V2Pd8Si in Immm by r²SCAN -> mean Bader charge (V) 1.27 e, mean Bader charge (Pd) -0.47 e, mean Bader charge (Si) 1.21 e
K5AuO2Br2 in Pbam by r2SCAN+rVV10 -> mean Bader charge (K) 0.81 e, mean Bader charge (Au) 0.09 e, mean Bader charge (O) -1.25 e, mean Bader charge (Br) -0.83 e
Tl3IrF6 in Immm by r²SCAN -> mean Bader charge (Tl) 0.88 e, mean Bader charge (Ir) 1.69 e, mean Bader charge (F) -0.72 e
CaAuGa in P-6m2 by r²SCAN -> mean Bader charge (Ca) 1.42 e, mean Bader charge (Au) -1.26 e, mean Bader charge (Ga) -0.16 e
CaMgZn in Pbcm by r²SCAN -> mean Bader charge (Ca) 1.31 e, mean Bader charge (Mg) 1.03 e, mean Bader charge (Zn) -2.34 e
GdP in Fm-3m by r²SCAN -> mean Bader charge (Gd) 1.74 e, mean Bader charge (P) -1.74 e
HfTiCo2Ir2Ga2 in P-4m2 by r²SCAN -> mean Bader charge (Hf) 1.67 e, mean Bader charge (Ti) 1.50 e, mean Bader charge (Co) -0.20 e, mean Bader charge (Ir) -1.74 e, mean Bader charge (Ga) 0.36 e
Mg2TiAu3 in P4/mmm by r²SCAN -> mean Bader charge (Mg) 1.61 e, mean Bader charge (Ti) 1.45 e, mean Bader charge (Au) -1.56 e
Sc3GaTe2 in C2/m by r²SCAN -> mean Bader charge (Sc) 1.55 e, mean Bader charge (Ga) -1.93 e, mean Bader charge (Te) -1.35 e
MgRuCuGa in F-43m by r²SCAN -> mean Bader charge (Mg) 1.59 e, mean Bader charge (Ru) -1.28 e, mean Bader charge (Cu) -0.43 e, mean Bader charge (Ga) 0.12 e
Ca5AgGa2 in I4/mcm by r²SCAN -> mean Bader charge (Ca) 1.27 e, mean Bader charge (Ag) -2.16 e, mean Bader charge (Ga) -2.09 e
TiPdCu in I4mm by r²SCAN -> mean Bader charge (Ti) 1.49 e, mean Bader charge (Pd) -1.03 e, mean Bader charge (Cu) -0.46 e
BeIn2Br4 in P21/m by r2SCAN+rVV10 -> mean Bader charge (Be) 1.68 e, mean Bader charge (In) 0.76 e, mean Bader charge (Br) -0.80 e
Rh4Zn5Ge in C2/m by r²SCAN -> mean Bader charge (Rh) -0.56 e, mean Bader charge (Zn) 0.39 e, mean Bader charge (Ge) 0.32 e
SrAg2Au4 in I4/mmm by r²SCAN -> mean Bader charge (Sr) 1.47 e, mean Bader charge (Ag) 0.16 e, mean Bader charge (Au) -0.45 e
Cu3PdBr8 in C2/m by r2SCAN+U+rVV10 -> mean Bader charge (Cu) 0.80 e, mean Bader charge (Pd) 0.49 e, mean Bader charge (Br) -0.36 e
MnPd3Al2 in P4/mmm by r²SCAN -> mean Bader charge (Mn) 0.80 e, mean Bader charge (Pd) -1.52 e, mean Bader charge (Al) 1.87 e
Mg3ZnV8O16 in C2 by r2SCAN+U -> mean Bader charge (Mg) 1.75 e, mean Bader charge (Zn) 1.33 e, mean Bader charge (V) 1.93 e, mean Bader charge (O) -1.38 e
C8H11Cl2CuN2 in P-1 by r2SCAN+rVV10 -> mean Bader charge (N) -1.31 e, mean Bader charge (H) 0.16 e, mean Bader charge (Cu) 0.72 e, mean Bader charge (C) 0.19 e, mean Bader charge (Cl) -0.70 e
Hf2Pd2InBi in I-42d by r²SCAN -> mean Bader charge (Hf) 1.68 e, mean Bader charge (Pd) -1.47 e, mean Bader charge (In) -0.05 e, mean Bader charge (Bi) -0.36 e
LaScZn17 in R3m by r²SCAN -> mean Bader charge (La) 1.36 e, mean Bader charge (Sc) 1.53 e, mean Bader charge (Zn) -0.17 e
YNiGa2 in Cmmm by r²SCAN -> mean Bader charge (Y) 1.72 e, mean Bader charge (Ni) -0.79 e, mean Bader charge (Ga) -0.46 e
MgPtAl4 in Cmcm by r²SCAN -> mean Bader charge (Mg) 1.58 e, mean Bader charge (Pt) -4.44 e, mean Bader charge (Al) 0.71 e
K2TlPaTe4 in P2/m by r2SCAN+rVV10 -> mean Bader charge (K) 0.80 e, mean Bader charge (Tl) 0.43 e, mean Bader charge (Pa) 1.91 e, mean Bader charge (Te) -0.98 e
Cs8BeZr6Br20 in Fm-3m by r2SCAN+rVV10 -> mean Bader charge (Cs) 0.85 e, mean Bader charge (Be) -1.40 e, mean Bader charge (Zr) 1.56 e, mean Bader charge (Br) -0.74 e
RbPb3Br7 in C2/m by r2SCAN+rVV10 -> mean Bader charge (Rb) 0.87 e, mean Bader charge (Pb) 1.21 e, mean Bader charge (Br) -0.64 e
SrRhRuO6 in P312 by r²SCAN -> mean Bader charge (Sr) 1.72 e, mean Bader charge (Rh) 1.76 e, mean Bader charge (Ru) 2.19 e, mean Bader charge (O) -0.94 e
CaZn5Ga7 in Imm2 by r²SCAN -> mean Bader charge (Ca) 1.37 e, mean Bader charge (Zn) -0.04 e, mean Bader charge (Ga) -0.17 e
HfTiSn in P4/nmm by r²SCAN -> mean Bader charge (Hf) 1.21 e, mean Bader charge (Ti) 0.78 e, mean Bader charge (Sn) -1.99 e
MgSe2O5 in Pbcn by r²SCAN -> mean Bader charge (Mg) 1.78 e, mean Bader charge (Se) 2.12 e, mean Bader charge (O) -1.20 e
K2TlLaBr6 in R3 by r2SCAN+rVV10 -> mean Bader charge (K) 0.85 e, mean Bader charge (Tl) 0.70 e, mean Bader charge (La) 2.02 e, mean Bader charge (Br) -0.74 e
Ag6TaVS8 in P-4m2 by r2SCAN+rVV10 -> mean Bader charge (Ag) 0.42 e, mean Bader charge (Ta) 1.95 e, mean Bader charge (V) 1.55 e, mean Bader charge (S) -0.75 e